The reaction Cl* + RuO4 → RuO4Cl* (bound by one of its O in the place of that Cl) on Cl-covered m-HfO2(-111) (terminal: 2.3 nm⁻², bridging: 6.9 nm⁻²) (1.31 nm² cell) was studied in ωB97M-V//r²SCAN+rVV10 (remark: not checked against measurements; includes the strain of a crowded layer; its electronic state is in doubt), where its adsorbed-product state energy with respect to the isolated reactants equals 0.83 eV.